DFT results

We ran PBEsol on titanium vanadium carbide (Ti2VC3) in Immm and found that its volume is 9 A^3/atom.
We ran r²SCAN on the (010) surface of Hf2NbTi2C5 in Imm2 (8.9 Å film) and found that its workfunction is 3.9 eV.
When B-Ta2O5 (0 0 1) in C2/c (thickness t = 8.1 Å) is calculated with HSEsol, the calculated band-gap energy is 4.4 eV. Experimentally, bulk Ta2O5 (phase not stated) has a band gap of 3.9 eV.
We ran PBE on the (110) surface of WGe2 in I4/mmm (14.0 Å film) and found that its surface energy γ is 1.6 J/m^2.
When intermetallic LiPd2Sn in Fm-3m is calculated with PBE, the ΔE_f is -0.6 eV atom⁻¹.
We ran PBE+D3(BJ) on an isolated sheet of Bi4AsTe4Cl in C2/m (layer number N = 1) and found that its EA is 4.6 eV.
When an isolated sheet of HfSn2S3Se3 is calculated with PET-OMAD-S (machine-learned potential), the mixing energy relative to isostructural SnSSe and HfSSe sheets is 7.320 meV per atom.
We ran PBEsol on TaSiC2 in R3m (remark: without LO-TO splitting) and found that its highest optical phonon frequency at Γ is 719 1/cm.
When the (11-20) face of cadmium indium aluminum oxide (CdInAlO4) in R3m (thickness t = 5.0 Å) is calculated with PBEsol, the EA is 4.7 eV.
When GeSb2Se2Te2 in R3m is calculated with HSE06, the calculated smallest direct gap is 0.653 eV.
We ran PBE on niobium iridium germanide (NbIrGe) in Pnma and found that its electronic DOS in a window of about ±0.4 eV centered on the Fermi energy is 0.486 states/eV per atom.
We ran HSE06+D3(BJ) on a thin film exposing the (100) face of gallium oxide (Ga2O3) (approximately 12 Å thick) and found that its calculated smallest direct gap is 4.051 eV.
We ran HSE06 on Sn substituting for In in InAlS3 in R3c (1 in 6) (remark: doubtful) and found that its net spin magnetization integrated over the cell is 0.977 μ_B.
We ran LDA on GeSiP2 (0 1 0) in Cm (thickness t = 5.2 Å) (remark: doubtful: it includes the strain energy of another functional's geometry) and found that its surface energy γ is 1.2 J/m^2.
We ran MACE-MPA-0 (machine-learned potential) on intermetallic WCoMo2 in C2/m (remark: doubtful: the cell and its end members may not have kept one structure) and found that its ΔH_mix relative to WMo3 (P2/m) and WCo3 (P2/m) is 150.1 meV per atom.
When the (0 0 1) face of rutile (TiO2) (thickness t = 4.4 Å) is calculated with PBEsol, the EA is 4.0 eV. In experiments on TiO2 (rutile, P42/mnm), the electron affinity is 3.9 eV (approximate).
We ran PBE on the neutral Cs vacancy (V_Cs) (site 1 of 4) in Cs4WSeO6 in P3 (36 atoms per supercell, pure elements as reference) (remark: doubtful: it includes the strain energy of another functional's geometry) and found that its ΔE_f is 3.0 eV.
When the neutral Rb vacancy (V_Rb) in cesium rubidium tin chloride (CsRbSnCl6) in F-43m (36-site supercell) is calculated with PBEsol, the mean outward displacement of first-shell atoms from the defect site is 0.087 Å and the largest displacement magnitude among host-lattice atoms is 0.090 Å.
When a sheet of Cr2ICl2Br3 is calculated with LDA (remark: doubtful), the E_vac − E_VBM is 6.2 eV.
We ran LDA on the (1 0 0) face of tungsten titanium carbide (WTi5C6) in C2/m (thickness t = 12.8 Å) and found that its workfunction is 4.4 eV.
When Cd2ZnS2Se (1 0 0) in I-4m2 (thickness t = 8.1 Å) is calculated with PBEsol+D3, the EA is 4.0 eV.
When sulvanite-type Cu3TaSe4 is calculated with r2SCAN+rVV10 (remark: doubtful: it includes the strain energy of another functional's geometry), the ΔE_f is -0.6 eV atom⁻¹.
When the (001) surface of thenardite (Na2SO4) in Fddd (15.4 Å film) is calculated with SCAN, the E_vac − E_VBM is 7.4 eV.
We ran PBE on the (0001) surface of β-Ge3N4 in P63/m (7.8 Å film) and found that its E_vac − E_VBM is 5.9 eV.